Within DFT (PBE), BInN2 (P3m1, No. 156) is found to have a density of 5.976 g cm⁻³, an average nearest-neighbor distance ⟨dNN⟩ of 1.712 Å, a lattice constant a of 3.075 Å, a lattice parameter c of 5.214 Å and a mean interatomic distance between boron and its 4 nearest neighbouring atoms of 1.757 Å.
CHfNNb (R3m, No. 160) (m/n superlattice, m = 2, n = 2) was studied in r2SCAN meta-GGA, where its density equals 10.78 g cm⁻³, its average nearest-neighbor distance ⟨dNN⟩ equals 2.224 Å, its lattice constant a equals 3.189 Å, its lattice parameter c equals 31.20 Å, its mean interatomic distance between hafnium and its 6 nearest neighbouring atoms equals 2.254 Å and its mean interatomic distance between niobium and its 6 nearest neighbouring atoms equals 2.256 Å.